hybrid DFT (HSE06) run on rutile TiO2 (P42/mnm), Tc on Ti's site, charge +2, spin 1/2, about C2 symmetry, nucleus: Ti with 6 O at 1.87 to 2.04 Å, 3.04 Å from the atom with the most spin, mean of 2 alike finished: net unpaired spin inside the atomic Voronoi polyhedron = 0.008 electrons, integrated s spin density inside the atomic PAW sphere = 0.003 electrons, l = 1 component of the spin population in the atom's PAW sphere = 0.004 electrons, d-orbital spin population in the atom's PAW sphere = 0.004 electrons